## Mg2Si2As3P (C2), at 300 K
r²SCAN results
median free path (heat carriers): 220 nm
median speed (heat carriers): 3.1 km/s
median lifetime (heat carriers): 62 ps

## Nb$_3$SeBr$_7$ (P3m1), evaluated at temperature T = 300 K
r2SCAN+rVV10 results
median free path (heat carriers): 55 nm
median speed (heat carriers): 2.2 km/s
median lifetime (heat carriers): 19 ps

## V3As2O9 (P4bm), at 600 K
r2SCAN+U+rVV10 results
median free path (heat carriers): 29 nm
median speed (heat carriers): 3.5 km/s
median lifetime (heat carriers): 6.4 ps

## GeO$_2$ (Pna2$_1$), evaluated at temperature T = 300 K
r²SCAN results
median free path (heat carriers): 18 nm
median speed (heat carriers): 2.7 km/s
median lifetime (heat carriers): 7.1 ps

## antiperovskite Sr$_3$SbN (Pm$\bar{3}$m), evaluated at temperature T = 300 K
r2SCAN+rVV10 results
median free path (heat carriers): 4.8 nm
median speed (heat carriers): 2.1 km/s
median lifetime (heat carriers): 3.3 ps

## SrZr(BO3)2 (R-3), at 600 K
r²SCAN results
median free path (heat carriers): 6.6 nm
median speed (heat carriers): 3.0 km/s
median lifetime (heat carriers): 2.1 ps

## BeNaAs (P6$_3$/mmc), evaluated at temperature T = 600 K
r²SCAN results
median free path (heat carriers): 11 nm
median speed (heat carriers): 3.2 km/s
median lifetime (heat carriers): 3.5 ps

## sinoite (Si$_2$ON$_2$), evaluated at temperature T = 600 K
r²SCAN results
median free path (heat carriers): 75 nm
median speed (heat carriers): 5.4 km/s
median lifetime (heat carriers): 12 ps

## CoCaSi$_2$O$_6$ pyroxene, evaluated at temperature T = 600 K
r2SCAN+U results
median free path (heat carriers): 7.6 nm
median speed (heat carriers): 3.6 km/s
median lifetime (heat carriers): 2.1 ps

## Gd2O2Te (I4/mmm), at 600 K
r²SCAN results
median free path (heat carriers): 2.6 nm
median speed (heat carriers): 2.4 km/s
median lifetime (heat carriers): 1.3 ps

## NiMgO$_3$ (R$\bar{3}$), evaluated at temperature T = 600 K
r2SCAN+U results
median free path (heat carriers): 25 nm
median speed (heat carriers): 4.4 km/s
median lifetime (heat carriers): 4.6 ps

## CdLu$_2$Se$_4$ (Fd$\bar{3}$m), evaluated at temperature T = 300 K
r2SCAN+rVV10 results
median free path (heat carriers): 120 nm
median speed (heat carriers): 1.8 km/s
median lifetime (heat carriers): 59 ps

## monoclinic wolframite NbScO$_4$, evaluated at temperature T = 300 K
r²SCAN results
median free path (heat carriers): 23 nm
median speed (heat carriers): 3.5 km/s
median lifetime (heat carriers): 5.9 ps

## Sn$_2$Ca$_6$NF (Fm$\bar{3}$m), evaluated at temperature T = 300 K
r²SCAN results
median free path (heat carriers): 18 nm
median speed (heat carriers): 2.4 km/s
median lifetime (heat carriers): 7.9 ps

## GdWO4Cl (C2/m), at 300 K
r²SCAN results
median free path (heat carriers): 14 nm
median speed (heat carriers): 2.3 km/s
median lifetime (heat carriers): 5.7 ps

## BiB$_2$O$_4$F (P3$_2$), evaluated at temperature T = 300 K
r²SCAN results
median free path (heat carriers): 39 nm
median speed (heat carriers): 2.6 km/s
median lifetime (heat carriers): 11 ps

## perovskite OsNaO$_3$, evaluated at temperature T = 600 K
r²SCAN results
median free path (heat carriers): 11 nm
median speed (heat carriers): 3.0 km/s
median lifetime (heat carriers): 3.5 ps

## Ga$_2$Te$_5$ (C2/m), evaluated at temperature T = 600 K
r2SCAN+rVV10 results
median free path (heat carriers): 12 nm
median speed (heat carriers): 1.4 km/s
median lifetime (heat carriers): 8.3 ps

## CaV$_2$O$_9$P$_2$ (Pnma), evaluated at temperature T = 600 K
r2SCAN+U results
median free path (heat carriers): 1.5 nm
median speed (heat carriers): 2.5 km/s
median lifetime (heat carriers): 0.63 ps

## W$_2$ScYN$_6$ (C2/c), evaluated at temperature T = 300 K
r²SCAN results
median free path (heat carriers): 81 nm
median speed (heat carriers): 2.8 km/s
median lifetime (heat carriers): 27 ps

## Ba4NiSbO8 (Cmmm), at 600 K
r2SCAN+U results
median free path (heat carriers): 17 nm
median speed (heat carriers): 2.6 km/s
median lifetime (heat carriers): 6.1 ps

## Tb2O2S (P-3m1), at 600 K
r²SCAN results
median free path (heat carriers): 28 nm
median speed (heat carriers): 2.6 km/s
median lifetime (heat carriers): 10 ps

## Sr2DyNbO6 (P21/c), at 300 K
r²SCAN results
median free path (heat carriers): 20 nm
median speed (heat carriers): 2.7 km/s
median lifetime (heat carriers): 6.2 ps

## CoMgGe$_2$O$_6$ (P$\bar{1}$), evaluated at temperature T = 300 K
r2SCAN+U results
median free path (heat carriers): 75 nm
median speed (heat carriers): 3.6 km/s
median lifetime (heat carriers): 17 ps

## Ca$_2$BO$_3$Cl (P2$_1$/c), evaluated at temperature T = 300 K
r²SCAN results
median free path (heat carriers): 20 nm
median speed (heat carriers): 3.1 km/s
median lifetime (heat carriers): 6.1 ps

## SmKHP$_3$O$_{10}$ (P$\bar{1}$), evaluated at temperature T = 600 K
r²SCAN results
median free path (heat carriers): 7.0 nm
median speed (heat carriers): 2.5 km/s
median lifetime (heat carriers): 2.7 ps

## Ba2GeSe4 (P21/m), at 300 K
r2SCAN+rVV10 results
median free path (heat carriers): 13 nm
median speed (heat carriers): 1.7 km/s
median lifetime (heat carriers): 6.9 ps

## BaCaSc2F10 (I4/mmm), at 300 K
r²SCAN results
median free path (heat carriers): 13 nm
median speed (heat carriers): 2.6 km/s
median lifetime (heat carriers): 4.9 ps

## Lu3AlO6 (Cmc21), at 300 K
r²SCAN results
median free path (heat carriers): 50 nm
median speed (heat carriers): 2.7 km/s
median lifetime (heat carriers): 16 ps

## CaZnSbF (P4/nmm), at 300 K
r²SCAN results
median free path (heat carriers): 7.0 nm
median speed (heat carriers): 2.1 km/s
median lifetime (heat carriers): 3.6 ps

## LaTeCl (P4/nmm), evaluated at temperature T = 300 K
r2SCAN+rVV10 results
median free path (heat carriers): 13 nm
median speed (heat carriers): 2.1 km/s
median lifetime (heat carriers): 7.3 ps

## SrCa3S4 (Cmmm), at 300 K
r²SCAN results
median free path (heat carriers): 41 nm
median speed (heat carriers): 3.2 km/s
median lifetime (heat carriers): 14 ps